Simulation summary

OH-bearing a-SiO2 + 4.1 HF(ads)/nm² in a rearranged geometry, 1.45 nm² supercell; r2SCAN+rVV10 (remark: a rebuilt layer, which a real surface needn't reach; one patch of a glass that a learned potential made); number of cleaved back bonds in the supercell 7
hydroxylated α-phase Al2O3(0001) with 15.3 bridging OH per nm², after replacing 10.2 OH per nm² with Cl, 1.37 nm² supercell; r2SCAN+rVV10 (remark: a rebuilt layer, which a real surface needn't reach); number of cleaved back bonds in the supercell 13
Si(110):H with one H on every top-layer Si atom, after uptake of 2.4 HCl per nm², 1.25 nm² supercell; r2SCAN+rVV10 (remark: a rebuilt layer, which a real surface needn't reach); number of cleaved back bonds in the supercell 3
initially bare Ru(0001), after adsorbing 5.3 Br per nm², 0.76 nm² cell; r2SCAN+rVV10; number of cleaved back bonds in the supercell 0.0
I-adsorbed Al(110) (θ = 8.9 I/nm², initially adsorbate-free surface), 0.90 nm² supercell; r2SCAN+rVV10 (remark: a rebuilt layer, which a real surface needn't reach); number of cleaved back bonds in the supercell 7
(010)-oriented β-Ga2O3 with a hydroxylated surface (5.8 bridging and 5.8 terminal OH per nm²), treated with HCl to an adsorbed density of 1.5 nm⁻², 1.37 nm² supercell; r2SCAN+rVV10; number of cleaved back bonds in the supercell 0.0
fluorinated monoclinic HfO2(001) with a bridging F density of 7.6 nm⁻², after HF adsorption at 5.7 nm⁻², 1.05 nm² supercell; r2SCAN+rVV10 (remark: a rebuilt layer, which a real surface needn't reach; the starting surface has a lower form); number of cleaved back bonds in the supercell 2
initially bare β-Si3N4(10-10), after adsorbing 2.3 HF per nm², 1.32 nm² cell; r2SCAN+rVV10 (remark: a rebuilt layer, which a real surface needn't reach); number of cleaved back bonds in the supercell 3
initially bare Mo(100), after adsorbing 2.5 F per nm², 0.79 nm² cell; r2SCAN+rVV10 (remark: a rebuilt layer, which a real surface needn't reach; r2SCAN+rVV10's magnetism here may be an artefact); number of cleaved back bonds in the supercell 3
Cl-terminated Si0.5Ge0.5(100)-(2×1) (one Cl per dimer atom) after adsorption of 3.3 O atoms/nm², 1.23 nm² supercell; r2SCAN+rVV10 (remark: a rebuilt layer, which a real surface needn't reach; one random arrangement of the alloy); number of cleaved back bonds in the supercell 4
TiN(111), with a full layer of O in the places of the next N, after adsorbing 12.9 Cl per nm², 0.93 nm² supercell; r2SCAN+rVV10 (remark: a rebuilt layer, which a real surface needn't reach); number of cleaved back bonds in the supercell 21
initially clean wurtzite ZnO (10-10) with 6.0 O per nm² replaced by Cl at 2 Cl per O, 1.34 nm² supercell; r2SCAN+rVV10; number of cleaved back bonds in the supercell 0.0
clean (101) surface of anatase TiO2 with 0.9 O nm⁻² exchanged for F at a ratio of 2 F per O, 1.16 nm² supercell; r2SCAN+rVV10; number of cleaved back bonds in the supercell 0.0
initially bare a-InGaZnO4 with 0.9 HF adsorbed per nm², 1.16 nm² supercell; r2SCAN+rVV10 (remark: one patch of a glass that a learned potential made); number of cleaved back bonds in the supercell 0.0
S-adsorbed Cu(110) (θ = 1.4 S/nm², initially adsorbate-free surface), 0.72 nm² supercell; r2SCAN+rVV10; number of cleaved back bonds in the supercell 0.0
fluorinated bixbyite In2O3(111), with 3.4 bridging F per nm², after replacing 0.6 O per nm² by 2 F each, 1.78 nm² supercell; r2SCAN+rVV10; number of cleaved back bonds in the supercell 0.0